compound  system  functional  remark  result
the reaction CH3CH2C(O)CHCHCCHCH* → CH3CH2C(O)CCHCCHCH* + H* on Mo(110)  -  RPBE//rev-vdW-DF2  -  activation barrier from the adsorbed reactant 0.36 eV
fragmentation of surface-bound Ru(CO)2 into surface-bound Ru(CO) and CO on the (0001) face of ruthenium initially covered by 7.9 CO/nm²  1.02 nm² cell  r2SCAN+rVV10//rev-vdW-DF2  the same calculation in rev-vdW-DF2 missed its lab check on clean surfaces' barriers; an adsorbed state may be short-lived; the barrier may be too high, as the path starts above the reactants' lowest state  activation barrier from the adsorbed reactant 0.92 eV; reverse activation barrier from the separately adsorbed products 0.80 eV